Q: What does DFT-PBEsol give for C49 hafnium digermanide(001) surface (3.8 Å film) (remark: doubtful)?
A: The density of states within about 0.2 eV of the Fermi level is 0.776 states/eV per atom.

Q: What does DFT-PBEsol give for the (010) surface of PtGe2 [Pnnm] (12.4 Å film)?
A: The density of states within about 0.2 eV of the Fermi level is 0.435 states/eV per atom.

Task: estimate the DFT-PBEsol result for Al4Ba(100) surface [I4/mmm] (13.6 Å film) (remark: doubtful).
Answer: density of states within about 0.2 eV of the Fermi level 0.375 states/eV per atom

Q: What does DFT-PBE give for ordered Ta0.5Nb0.5Ru [P4/mmm]?
A: The density of states within about 0.2 eV of the Fermi level is 0.867 states/eV per atom, the mean Fermi velocity is 3.973 10⁵ m/s, the shear modulus (Hill average) is 82.34 GPa, the Young's modulus (Hill average) is 221.1 GPa, the elastic constant C11 is 397.4 GPa and the elastic constant C12 is 138.8 GPa.

Task: estimate the DFT-PBE result for the (001) surface of HfZr2CN2 [Immm] (19.6 Å film).
Answer: density of states within about 0.2 eV of the Fermi level 0.312 states/eV per atom

Task: estimate the DFT-r2SCAN result for NiPtRu2(010) surface [Cm] (4.0 Å film).
Answer: density of states within about 0.2 eV of the Fermi level 1.550 states/eV per atom

Q: What does DFT-PBE give for NiIrSi2 [Pmc21]?
A: The density of states within about 0.2 eV of the Fermi level is 0.339 states/eV per atom, the shear modulus (Hill average) is 78.79 GPa and the Young's modulus (Hill average) is 207.2 GPa.

Q: What does optB88-vdW give for ordered W0.8Mo0.2(110) surface [C2/m] (4.2 Å film)?
A: The density of states within about 0.2 eV of the Fermi level is 1.029 states/eV per atom.

Task: estimate the DFT-r2SCAN result for pyrite-type ruthenium dioxide(110) surface (6.8 Å film).
Answer: density of states within about 0.2 eV of the Fermi level 0.568 states/eV per atom

Task: estimate the DFT-PBEsol result for a (001)-oriented film of TiGeSi (about 9 Å thick (on the ordered crystal's own axes), with C for the outermost Ge).
Answer: density of states within about 0.2 eV of the Fermi level 0.452 states/eV per atom

Q: What does DFT-r2SCAN give for the (010) surface of HfTiSi2 [Pmc21] (5.1 Å film)?
A: The density of states within about 0.2 eV of the Fermi level is 0.976 states/eV per atom.

Q: What does DFT-PBEsol give for NbTi2N3(10-10) surface [P-3m1] (5.2 Å film)?
A: The density of states within about 0.2 eV of the Fermi level is 0.613 states/eV per atom.

Task: estimate the SCAN result for a (100)-oriented film of CuTi (about 8 Å thick, with Ag for the outermost Cu).
Answer: density of states within about 0.2 eV of the Fermi level 0.963 states/eV per atom

Task: estimate the DFT-PBEsol result for hexagonal vanadium disilicide(0001) surface (8.5 Å film).
Answer: density of states within about 0.2 eV of the Fermi level 0.670 states/eV per atom, spin polarisation near the Fermi level -5.04 % and largest spin moment on one atom 0.833 μB

Q: What does DFT (LDA) give for fcc copper(110) surface (6.3 Å film) (remark: doubtful)?
A: The density of states within about 0.2 eV of the Fermi level is 0.296 states/eV per atom.

Q: What does DFT-PBEsol give for AuCu3-type In3Sc [Pm-3m]?
A: The density of states within about 0.2 eV of the Fermi level is 0.491 states/eV per atom.